Simulation summary

[PBEsol] hydroxylated (101) face of α-cristobalite SiO2 with 4.9 OH nm⁻² present as single silanols, band of the O-H stretch of hydrogen-bonded OH bonded to Si (the higher in wavenumber of 2 such; one mode per cell) at the reacting site before the step Ge-O-H* + HfCl4 → Ge-O-HfCl3* + HCl (earlier: GeCl4 binds at O-H and loses Cl as HCl, then H2O replaces the grafted group's Cl with OH, releasing HCl (three times)), 1.6 nm² surface cell: mean length of the stretching bonds = 0.993 Å
[HISS] interstitial hydrogen near the interface between amorphous Al2O3 and bixbyite In2O3(001), interface 1, 7.3 Å deep in bixbyite In2O3, binds 1 O when in charge state +1 and 2 In when in charge state -1 (remark: one site in one model; one charge is only metastable; its depth differs with its charge; the same calculation in HSE06 missed its lab check): transition level above valence band of bixbyite In2O3 (+1/0) = 5.98 eV, transition level above valence band of bixbyite In2O3 (+1/-1) = 4.40 eV
[rev-vdW-DF2] hydroxylated monoclinic HfO2(001), with 7.6 bridging OH per nm², band of the antisymmetric Hf-O stretch of OH bonded to two Hf (3 modes per cell) at the reacting site after the step O-H* + HfCl4 → O-HfCl3* + HCl, 1.1 nm² cell (remark: such values missed their lab check in r2SCAN+rVV10; the product may have lower forms; less sure, as it couples to atoms that were held): harmonic wavenumber (intensity-weighted mean) = 542 cm-1
[PBEsol ΔSCF on r²SCAN+rVV10 geometries] bare (101) surface of anatase TiO2, F atom (bonded to Cl, and to Ti of the surface; one of 2 alike) of intact adsorbed ClF3, surface coverage 0.86 nm⁻² (remark: not checked against measurements; at best metastable, as a reacted form is lower; less sure, as electrons probably drifted into a level that the hole pulls down): core-level F 1s binding-energy shift (relative to F bonded to Cl in gaseous ClF3, F-Cl 1.71 Å) = -1.96 eV